DFT results

Compound & Space group & Case & Functional & Remark & Result & measured \\
\hline
CaCo₅Mn₂ & Cmcm & - & r²SCAN & the magnetic order is undecided & maximum on-site magnetic moment 3.44 Bohr magnetons; spontaneous magnetization 1.51 T; absolute spin polarisation at the Fermi level 34 %; energy gain of the FM state over the most stable alternative spin configuration 0.0 meV per magnetic atom & - \\
MoNi₂S₅ & P3m1 & - & r²SCAN+rVV10 & - & atomic volume 16.2 Å³/atom & - \\
CrCsFeO₉PTlV & C2/m & - & r²SCAN+U & - & atomic volume 15.4 Å³/atom & - \\
HLi₃O₅W & P-1 & (010) surface plane & r²SCAN & - & γ_surf 0.43 J m-2 & - \\
CMgN₂ & Pnma & - & HSE & - & calculated direct gap Eg^dir 5.73 eV & - \\
O₂Pb & P-3m1 & - & vdW-DF-cx & - & formation enthalpy -0.77 eV per atom & O2Pb (plattnerite, P42/mnm): formation enthalpy -277.4 kJ/mol (298.15 K) \\
MnScSi & P4/nmm & - & r²SCAN & - & atomic volume 16.7 Å³/atom & - \\
Fe₂MnNi₆O₁₆Si₃ & R3m & start: HSE06 & spin-polarised G0W0 from HSE06 & - & HSE06+G0W0 offset of the lowest empty d level above the conduction band minimum 0.00 eV & - \\